DFT results

According to MACE-MPA-0 (machine-learned potential), Sr8BaLaZn2 (space group I4/mmm) has a vt (polycrystal) of 1.669 km s⁻¹ and an elastic-constant Debye temperature TD of 156.2 K.

At the r²SCAN level, stannite Cu2HgGeS4 (space group I-42m) (-0.5% biaxial strain in the (110) plane) (remark: without LO-TO splitting) shows a maximum zone-center phonon frequency (no LO-TO splitting) of 376 cm-1.

According to r²SCAN, trigonal RaCd2Bi2 (space group P-3m1) (remark: without LO-TO splitting) has a maximum zone-center phonon frequency (no LO-TO splitting) of 109 cm-1.

According to r²SCAN, SrAuSn (space group P63/mmc) (on the lattice of BaAuSn) has an average nearest-neighbor distance of 3.046 angstrom and an average distance from the Sr site to its 12 nearest neighbors of 3.705 angstrom.